* P2S6SbTl (P21): phonons at Γ and the response to a field (r²SCAN+rVV10) static permittivity, as AMSET was given it 17.1, polar phonon's effective energy 18 meV